Q: What does LAK on r²SCAN geometries give for anatase TiO2 (I41/amd) with Sb/(Sb+Ti) = 1.56% (4.6×10²⁰ cm⁻³) (neutral dopants on a regular lattice, r2SCAN cell of the dopant-free crystal, SOC off) (remark: not checked against measurements)?
A: The number of free electrons donated by each dopant atom is 1.

Task: estimate the PBE0-D3(BJ)/SMD//B3LYP-D4 result for the Ge–H oxidation reaction between the germanium model cluster Ge(GeH3)(OH)2-H and H2O2 in water (3 extra explicit H2O, [etchant] = 1 M, multistep oxidation pathway) (remark: this method missed its lab check; the change with temperature is unreliable; ωB97M-V's barriers for Ge and SiGe are far above those from measured etch rates).
Answer: log10 of the per-bond transition state theory rate in s⁻¹ at 80 °C in 1 M etchant -8.3

Task: estimate the r²SCAN on HSE06 geometries result for the Hf_Al–H_i complex in θ-Al2O3 [C2/m] (charge -1, spin 1/2, on the Al site with 6 O at a mean 1.93 Å, about Cs symmetry, nucleus: Hf with 1 H at 1.96 Å and 6 O at 2.03 to 2.30 Å, part of the defect and with the most spin) (remark: hardly checked against measurements for such a metal; the orbital term is left out, and may be large; the isotropic part lacks core polarization).
Answer: Hf-177 isotropic HFCC 98.5 MHz and axial part (A∥ − A_iso)/2 of the ¹⁷⁷Hf hyperfine tensor -10.9 MHz

Q: What does r2SCAN give for an O atom (bonded to 2 In and 2 Zn; 3.53 Å from the defect) at interstitial H (charge +1; as a hydroxyl; nearest metals Zn at 2.4 Å, Ga at 2.6 Å, Zn at 2.6 Å, Zn at 2.7 Å and In at 2.8 Å) in In-Ga-Zn oxide (amorphous, 5:1:6 metal atomic ratio) (remark: such values missed their lab check; a learned potential made the glass)?
A: The electric quadrupole coupling constant C_Q of the O-17 nucleus is -1.99 MHz and the ηQ is 0.14.

Q: What does ωB97M-V/SMD//B3LYP-D4 give for the aqueous cleavage of the Si-Si bond of SiF-Si at a corner of a ten-atom cage cut from silicon and capped with H, as on a (111) face (a cluster model of silicon) by F⁻ with NH4⁺ (extra explicit H2O: 3, etchant: 1 mol/L, preassociated, mechanism: associative) (remark: this method missed its lab check)?
A: The Gibbs free energy of association of the separated reactants into the reactant complex at 25 °C is 29.9 kJ mol⁻¹, the ΔG_TS1 relative to the sum of the isolated reactants (Si–F bond making, T = 25 °C) is 32.8 kJ mol⁻¹, the G(first intermediate, adduct) − G(separated reactants) at 25 °C is 24.1 kJ mol⁻¹, the Gibbs energy of the second transition state relative to the separated reactants (Si-O forms and Si-Si breaks, 25 °C) is 74.0 kJ/mol, the ΔG of the second intermediate vs. separated reactants (bond broken, new group bound to the center, 25 °C) is 68.0 kJ mol⁻¹ and the Gibbs free energy of TS3 (H transfer) relative to the separated reactants at 25 °C is 69.1 kJ mol⁻¹.

Q: What does a mean-field microkinetic model on r²SCAN+rVV10//rev-vdW-DF2 (worse than guessing on published processes) give for thermal ALD of TiSi2 from Ti(C6H6)2 with successive SiH4 and H2 doses, on the (021) face (a < c < b) of C49-TiSi2 terminated by Si (doses: 10 Pa for 2 s then 100 Pa for 10 s then 100 Pa for 10 s, with 5 s purges) (remark: this model missed its lab check; growth from the precursor alone may be false; the model has no sink for the precursor's carbon, so any that stays limits growth; no growth of TiSi2, with solid SiC favoured; that may be false, as this functional puts deposition too far uphill; the lack of growth may be false, as a ligand can't leave in the model)?
A: The net areal density of Si atoms added per cycle at 100 °C is 0.00 atoms/nm², the net areal density of Ti atoms added per cycle at 100 °C is 0.00 atoms/nm², the net areal density of Si atoms added per cycle at 200 °C is 0.00 atoms/nm², the net areal density of Ti atoms added per cycle at 200 °C is 0.00 atoms/nm², the net areal density of Si atoms added per cycle at 300 °C is 0.00 atoms/nm² and the net areal density of Ti atoms added per cycle at 300 °C is 0.00 atoms/nm².

Task: estimate the r2SCAN result for the polar Pca2₁ phase of HfO2 with 3.12 cat.% Ca and 3.12 cat.% W (no applied stress, one SQS realization with cell contents Hf30CaWO64) (remark: not checked against measurements).
Answer: BH 204 GPa and GH 111 GPa

Q: What does optB88-vdW on rev-vdW-DF2 geometries give for an ordered monolayer of the phosphonic acid C11H26NO3P (R-PO(OH)2 → RPO3H* + ½ H2, R = 11-aminoundecyl) on unmodified NiAl (110) surface (coverage 3.46 molecules nm⁻², 2 per surface cell) (remark: not checked against measurements; noisy by about 0.05 eV)?
A: The substrate work function before coating is 4.90 eV.